Computed values

1. MgRh3 (Pm-3m), (110) surface: DFT-r2SCAN surface energy per unit area 1.96 J m⁻²